First-principles data

the gas-phase dissociative ionization e⁻ + BrNO → NBr + O⁺ + 2 e⁻ by CCSD(T)//ωB97X-D3(BJ) (remark: not checked against measurements) => thermochemical reaction threshold ΔE(0 K) 18.93 eV